Calculated properties

We ran hybrid DFT (HSE06) on an Al–Ga defect pair (AlHf–GaHf) in ordered Hf<sub>0.5</sub>Zr<sub>0.5</sub>O<sub>2</sub> (Pc, No. 7) (alloy with ordered site occupancy) (remark: the host may rearrange around Al_Hf–Ga_Hf(0)) and found that its trap level E<sub>t</sub> − E<sub>v</sub> (0/2-) is 1.72 eV and its trap depth E<sub>c</sub> − E<sub>t</sub> (0/2-) is 3.86 eV. When interstitial Al (Al<sub>i</sub>) diffusion in rutile GeO<sub>2</sub> (triply positive) is calculated with DFT (r2SCAN) (remark: this method missed its lab check), the E<sub>mig</sub> for diffusion along [0 0 1] is 0.55 eV.